Q: What does r²SCAN ΔSCF on r²SCAN+rVV10 geometries give for a surface Ti atom (bonded to 5 O, and to Cl of the adsorbate; 0.7 Å below the adsorbate-free surface's top heavy atom) beside intact adsorbed AlMe2Cl on pristine anatase TiO2(101) (adsorbed at a surface density of 0.86 × 10¹⁴ per cm²) (remark: its lab check passed, but had no case like this; less sure, as electrons probably drifted into a level that the hole pulls down; less sure for a transition metal in a compound)?
A: The XPS chemical shift of Ti 2p3/2 from the substrate component is -0.06 eV and the final-state (screening) contribution to the Ti 2p3/2 binding energy shift from the substrate line is 0.08 eV.

Q: What does r²SCAN ΔSCF on r²SCAN+rVV10 geometries give for a surface Ti atom (bonded to 5 N, and to Zn of the adsorbate; level with the adsorbate-free surface's top heavy atom; one of 2 alike) beside the adsorbed product of the step ZnEt2 → ZnEt* + Et* on bare TiN(100) (coverage 0.86 per nm²) (remark: its lab check passed, but had no case like this; the product may have lower forms)?
A: The XPS chemical shift of Ti 2p3/2 from the substrate component is 0.02 eV, the initial-state term of ΔEB(Ti 2p3/2) relative to the substrate line is -0.05 eV and the final-state (screening) contribution to the Ti 2p3/2 binding energy shift from the substrate line is 0.07 eV.